Calculations on CrTa5 in C2/m (uniaxial strain ε = +2% along [001]) with r2SCAN+rVV10 yield a near-Fermi-level density of states (DOS, window half-width ≈ 0.2 eV) of 1.133 states/eV per atom, a total energy per atom referenced to zero strain of 3.638 meV atom⁻¹ and a uniaxial stress (+ tensile, − compressive) of 3.352 GPa.

Calculations on AlAs6GaIn4 in P3m1 with PET-OMAD-S+D3(BJ) (machine-learned potential) yield a shear modulus (VRH average) of 27.16 GPa, a VRH-averaged elastic modulus E of 71.22 GPa, an elastic tensor component C11 of 100.5 GPa, an elastic tensor component C12 of 49.91 GPa, an elastic tensor component C13 of 35.50 GPa and an elastic tensor component C33 of 123.6 GPa.

With PBEsol, we obtain for BiCa2I in R-3m a ΔHf of -1.24 eV per atom.

With HSE06, we obtain for Ti2SiGe in Amm2 a computed band gap of 0.00 eV.

With r2SCAN, we obtain for CdTe4Zn3 in P-43m (remark: without LO-TO splitting) an ω_max(Γ) of 173 cm-1.

Calculations on Sc2Zr2CoNiZn2 in I4mm (at 4 GPa) with PBEsol yield a mean atomic volume of 16.1 Å3/atom.

With M06-HF, we obtain for rock-salt MgSe ((110) biaxial strain, ε∥ = +4.5%, ε⊥ = 0) a computed Eg^dir of 7.289 eV. As measured, unstrained MgSe (zinc blende, F-43m) has a band gap of 4.05 eV (300 K).

Calculations on Se3Te in R-3c with r2SCAN+D4 (remark: doubtful) yield a near-Fermi-level density of states (DOS, window half-width ≈ 0.2 eV) of 0.465 states/eV per atom.

With HSE06, we obtain for Ge3Hg4Si in Pmm2 a near-Fermi-level density of states (DOS, window half-width ≈ 0.2 eV) of 0.434 states/eV per atom.

With r2SCAN+D3(BJ)-ATM+SOC, we obtain for LaNSbZn in R3m a computed band gap of 0.00 eV.

Calculations on anti-rutile NTi2 (uniaxial strain ε = -1.5% along [110]) with BLYP yield a near-Fermi-level density of states (DOS, window half-width ≈ 0.2 eV) of 0.504 states/eV per atom.

With PBEsol, we obtain for Ag2Cl3Cs in Immm a B0 of 29 GPa.